Relaxed structures from a DFT study of cleavage through a sheet of interstitial O in the (0001) plane of Co (P63/mmc); 4.78 O per nm² or 1 per 4 primitive cells of the plane, neutral cell, cut between atomic planes 1.98 Å apart

They can include metastable forms, forms that only their symmetry keeps from distorting, and reference structures, such as a clean host or a free molecule. Many lattices were held, and may come from another functional. Learned potentials proposed many of the starting structures, and made any amorphous part.

A slab (32 Co and 1 O atoms, net moment 51.8 μB), relaxed in PBEsol with the first 8 atoms held:
33
Lattice="4.9146 0 0 2.4573 4.2562 0 0 0 26.4" pbc="T T F"
Co 1.229 0.71 12.203
Co 3.687 0.71 12.203
Co 2.458 2.838 12.203
Co 4.915 2.838 12.203
Co 2.458 1.419 14.188
Co 4.915 1.419 14.188
Co 3.687 3.547 14.188
Co 6.144 3.547 14.188
Co 2.458 1.419 6.294
Co 4.915 1.419 6.294
Co 3.687 3.547 6.296
Co 6.144 3.547 6.294
Co 1.229 0.71 8.224
Co 3.687 0.71 8.221
Co 2.458 2.837 8.224
Co 4.916 2.837 8.224
Co 2.458 1.419 10.234
Co 4.915 1.419 10.234
Co 3.687 3.547 10.234
Co 6.144 3.547 10.234
Co 1.229 0.707 16.163
Co 3.687 0.71 16.169
Co 2.46 2.839 16.163
Co 4.914 2.839 16.163
Co 3.687 3.547 18.14
Co 2.451 1.423 18.16
Co 4.922 1.423 18.16
Co 6.144 3.539 18.16
Co 3.687 0.71 20.038
Co 1.229 0.676 20.148
Co 2.487 2.855 20.148
Co 4.886 2.855 20.148
O 1.229 2.128 21.268

A slab (32 Co and 1 O atoms, net moment 51.3 μB), relaxed in PBEsol with the first 8 atoms held:
33
Lattice="4.9146 0 0 2.4573 4.2562 0 0 0 26.4" pbc="T T F"
Co 1.228 0.711 12.203
Co 3.685 0.711 12.203
Co 2.457 2.839 12.203
Co 4.914 2.839 12.203
Co 2.457 1.42 14.188
Co 4.914 1.42 14.188
Co 3.685 3.548 14.188
Co 6.143 3.548 14.188
Co 2.453 1.418 6.292
Co 4.91 1.419 6.296
Co 3.682 3.546 6.296
Co 6.14 3.546 6.296
Co 1.226 0.709 8.224
Co 3.682 0.71 8.223
Co 2.454 2.836 8.223
Co 4.911 2.837 8.225
Co 2.456 1.419 10.238
Co 4.913 1.419 10.236
Co 3.684 3.548 10.236
Co 6.143 3.548 10.236
Co 1.227 0.71 16.157
Co 3.688 0.71 16.157
Co 2.458 2.842 16.157
Co 4.915 2.839 16.17
Co 2.459 1.421 18.138
Co 4.916 1.421 18.169
Co 3.687 3.549 18.169
Co 6.144 3.549 18.169
Co 1.195 0.692 20.131
Co 3.724 0.691 20.132
Co 4.916 2.84 20.057
Co 2.459 2.882 20.132
O 2.46 1.422 21.225

A periodic cell of the crystal with a sheet of the guest (Co32O, net moment 49.4 μB), relaxed in PBEsol with its height free:
{"group": "P3m1", "cell": {"a": 4.915, "c": 16.266}, "sites": [["Co", "1a", 0, 0, 0.0877], ["Co", "1a", 0, 0, 0.3165], ["Co", "1a", 0, 0, 0.56], ["Co", "1a", 0, 0, 0.8023], ["Co", "1c", "2/3", "1/3", 0.1901], ["Co", "1c", "2/3", "1/3", 0.4385], ["Co", "1c", "2/3", "1/3", 0.6819], ["Co", "1c", "2/3", "1/3", 0.9346], ["Co", "3d", 0.003, 0.5015, 0.0649], ["Co", "3d", 0.167, 0.334, 0.4381], ["Co", "3d", 0.1675, 0.335, 0.6824], ["Co", "3d", 0.1708, 0.3415, 0.1953], ["Co", "3d", 0.1781, 0.3562, 0.9253], ["Co", "3d", 0.5003, 0.0007, 0.5602], ["Co", "3d", 0.5016, 0.0031, 0.3161], ["Co", "3d", 0.5017, 0.0034, 0.8051], ["O", "1a", 0, 0, 0.9801]]}

A periodic cell of the crystal with a sheet of the guest (Co32O, net moment 50.7 μB), relaxed in PBEsol with its height free:
{"group": "P-3m1", "cell": {"a": 4.915, "c": 16.132}, "sites": [["Co", "2d", "1/3", "2/3", 0.1849], ["Co", "2d", "1/3", "2/3", 0.4339], ["Co", "2d", "1/3", "2/3", 0.6934], ["Co", "2d", "1/3", "2/3", 0.9385], ["Co", "6i", 0.1666, 0.3332, 0.0614], ["Co", "6i", 0.1666, 0.3333, 0.8155], ["Co", "6i", 0.1677, 0.3355, 0.308], ["Co", "6i", 0.1762, 0.3524, 0.5698], ["O", "1b", 0, 0, 0.5]]}
